Calculated properties

| Formula | Symmetry | Case | Method | Remark | Energy of substitution [eV] |
|---|---|---|---|---|---|
| monoclinic NbOI3 | C2 | vanadium substituting for niobium, 1 in 6 | SCAN+rVV10 | doubtful: it includes the strain energy of another functional's geometry | 1.2 |
| tetragonal AgIn5Te8 | P-42m | selenium substituting for tellurium (next to 1 Ag and 2 In), 1 in 16 | r2SCAN | - | -0.3 |
| tetragonal Ti3Ir4In | P4/mmm | mercury substituting for indium, 1 in 4 | PBEsol | - | 0.8 |
| chalcopyrite ZnGeAs2 | I-42d | silicon substituting for zinc, 1 in 16 | LDA | doubtful: it includes the strain energy of another functional's geometry | 1.2 |